We ran DFT (r2SCAN) on ScTiN2 (P4/mmm) and found that its net spin moment is 0.00 μB/atom.
When VFe2B4 (Immm) is calculated with DFT (r2SCAN), the ρ is 6.13 g/cm^3, the energy above the lowest-energy combination of other phases is 3 meV/atom, the E_coh is 6.02 eV per atom and the electronic density of states at the Fermi level N(EF) is 0.38 per eV per atom.
When kesterite Cu₂ZnSnSe₄ (temperature: 300) is calculated with Boltzmann equation in r2SCAN (remark: without scattering by electrons), the mean phonon thermal conductivity at 300 K calculated with the r2SCAN functional is 7.2 W/mK, the smallest eigenvalue of the κL tensor at 300 K (r2SCAN-BTE) is 7.05 W/mK and the highest-to-lowest directional ratio of lattice thermal conductivity κl at 300 K obtained by solving the BTE with r2SCAN force constants is 1.06. Experiment gives Cu2ZnSnSe4 (I-4) a thermal conductivity of 3.2 W/(m K).
When the (110) surface of MgZnS2 (Pna21) is calculated with DFT (r2SCAN), the E_vac − E_VBM is 6.74 eV.